DFT results

Mg6RhPt2 [P-3m1] / r²SCAN / elastic constant (C11): 164 GPa / elastic constant (C12): 71.3 GPa / elastic constant (C13): 34.9 GPa / elastic constant (C33): 170 GPa / elastic constant (C44): 17.3 GPa / elastic constant (C14): -17.6 GPa
MnB2S4O16 [P21/c] / r²SCAN+U / elastic constant (C44): 22.8 GPa / elastic constant (C55): 46.5 GPa / elastic constant (C66): 25.6 GPa / elastic constant (C15): 35.3 GPa / elastic constant (C25): 19.6 GPa / elastic constant (C35): 16.8 GPa
Ni4CuAl5 [P4/mmm] / r²SCAN / elastic constant (C11): 224 GPa / elastic constant (C12): 142 GPa / elastic constant (C13): 141 GPa / elastic constant (C33): 218 GPa / elastic constant (C44): 129 GPa / elastic constant (C66): 130 GPa
Zn2Sn2Sb3As [C2] / r²SCAN+rVV10 / elastic constant (C44): 38.0 GPa / elastic constant (C55): 26.2 GPa / elastic constant (C66): 37.6 GPa / elastic constant (C15): -8.4 GPa / elastic constant (C25): -0.1 GPa / elastic constant (C35): 8.7 GPa